{"formula": "AgZnVS4", "sg": "I-4", "xc": "PBEsol", "remark": "doubtful: the gap is so narrow that the bands may be inverted", "mean electron mass [electron masses]": 0.42}
{"formula": "GaAlB2N4", "sg": "Amm2", "case": "-2.25% biaxial strain in the (001) plane", "xc": "PBEsol", "lowest optical phonon at the zone centre (negative if imaginary) [cm⁻¹]": 190.4}
{"formula": "V2AlC MAX phase", "sg": "P63/mmc", "case": "-1.5% biaxial strain in the (10-10) plane, other dimensions held", "xc": "r2SCAN", "calculated band gap [eV]": 0.00, "measured": "unstrained V2AlC (MAX phase, P63/mmc): band gap 0 eV (a metal, no gap)"}
{"formula": "ordered Ta0.5Nb0.5Sb", "sg": "Pmm2", "xc": "r2SCAN+SOC", "energy of formation [eV per atom]": -0.11}
{"formula": "MgGeSe2", "sg": "P-3m1", "xc": "PBEsol", "bulk modulus [GPa]": 64}
{"formula": "GaS (gallium(II) sulfide)", "sg": "R-3m", "xc": "r2SCAN+D3(BJ)", "lowest optical phonon at the zone centre (negative if imaginary) [cm⁻¹]": 75.91}
{"formula": "ZnPt2Si2", "sg": "C2/m", "xc": "r2SCAN", "lowest optical phonon at the zone centre (negative if imaginary) [cm⁻¹]": 64.89}
{"formula": "CaLaZn3In", "sg": "P3m1", "xc": "r2SCAN", "energy of formation [eV per atom]": -0.42}
{"formula": "Fe6Co3Si2Ge", "sg": "C2/m", "xc": "PET-OMat-S (machine-learned potential)", "energy of formation [eV per atom]": -0.21}
{"formula": "Al5N2SbP2", "sg": "Cm", "xc": "PBEsol", "density of states within about 0.4 eV of the Fermi level [states/eV per atom]": 0.112, "highest zone-centre vibration of the computed cell [cm⁻¹]": 672.7, "energy of mixing from Al5N2P3 and Al5N2Sb3 in the Imm2 structure [meV/atom]": 6.456}
{"formula": "Pd2RhAl3", "sg": "P-3m1", "xc": "PBEsol", "calculated band gap [eV]": 0.00}
{"formula": "RuNiCu", "sg": "P4mm", "xc": "r2SCAN", "net moment [μB per atom]": 0.40}
{"formula": "HfZrPt2S8", "sg": "C2/m", "xc": "rVV10", "remark": "doubtful", "mean electron mass [electron masses]": 0.57}
{"formula": "Ta2Pd", "sg": "P4/nmm", "xc": "PBEsol", "remark": "without LO-TO splitting", "top optical phonon [cm⁻¹]": 191}
{"formula": "Sn4Se5", "sg": "I4/m", "case": "at the lattice parameters of Sn4S5", "xc": "PBEsol", "mean distance to the nearest neighbour [Å]": 2.757, "mean distance from the Se site to its first shell of neighbours [Å]": 2.802}
{"formula": "PdMn8", "sg": "I4/mmm", "xc": "PET-OMat-S (machine-learned potential)", "volume [Å³ per atom]": 12.0}